First-principles data

perovskite phase of SrTiO₃, biaxially strained (111) film, ε = -0.5%, space group P1̄
functional: HSE06 on r²SCAN+rVV10 geometries
remark: not checked against measurements; its symmetry isn't settled
calculated electronic band gap: 3.44 eV

Ga₀.₇₅Sc₀.₂₅N (wurtzite), Gd content 4.17% of cation sites, cell and ions relaxed to zero stress, single Ga₃₄Sc₁₂Gd₂N₄₈ SQS cell
functional: DFT-HSE06
remark: this method missed its lab check; 4f levels left out
calculated electronic band gap (counting any defect levels): 3.56 eV

ZnO in the flat-layer P6_3/mmc-type hexagonal structure (planarity imposed), 50% of cation sites occupied by Mg, epitaxially strained to the (0001) plane of the wurtzite phase at +3% biaxial strain, single Zn₂₄Mg₂₄O₄₈ SQS
functional: HSE06 on r²SCAN+rVV10 geometries
remark: this method missed its lab check
calculated electronic band gap (counting any defect levels): 3.76 eV

Ce-doped antipolar orthorhombic ZrO₂ (Pbca, 12.5% cation substitution, dopants filling neighboring cation planes one after another, planes normal to the polar-phase b axis), Zr₂₈Ce₄O₆₄ periodic cell, no epitaxial constraint, relaxed lattice
functional: DFT-r2SCAN
remark: not checked against measurements
calculated electronic band gap (counting any defect levels): 2.40 eV